First-principles data

self-trapped holes (a peroxide at charge +2) in amorphous Ga-Zn oxide (Ga:Zn = 1:5) (charge +2, as a peroxide ion, with O bonded to Zn at 1.96 Å, Zn at 2.04 Å, Zn at 2.16 Å, and O bonded to Zn at 2.00 Å, Zn at 2.10 Å, Zn at 2.36 Å) was studied in DFT (r2SCAN) (remark: a learned potential made the glass), where its interatomic distance in the O–O bond equals 1.502 angstrom, its highest local vibrational mode frequency of the defect (harmonic, frozen host) equals 848 cm-1 and its mean Bader charge on those oxygen atoms equals -0.71 e.
O interstitial in amorphous In-Ga-Zn-O (In:Ga:Zn = 2:1:2) (charge 0, as a peroxide ion, with O bonded to Ga at 1.97 Å, In at 2.24 Å, and O bonded to Zn at 1.98 Å, Zn at 2.00 Å, Zn at 2.43 Å) was studied in DFT (r2SCAN) (remark: a learned potential made the glass), where its interatomic distance in the O–O bond equals 1.495 angstrom, its highest local vibrational mode frequency of the defect (harmonic, frozen host) equals 845 cm-1 and its mean Bader charge on those oxygen atoms equals -0.72 e.
Within DFT (r2SCAN), the O2 interstitial in amorphous In-Ga oxide with a cation ratio of In:Ga = 1:5 (0 charge state, spin-triplet O2 molecule, neither O coordinated to a metal) (remark: a learned potential made the glass) is found to have an interatomic distance in the O–O bond of 1.214 angstrom, a highest local vibrational mode frequency of the defect (harmonic, frozen host) of 1535 cm-1 and a mean Bader charge on those oxygen atoms of -0.05 e.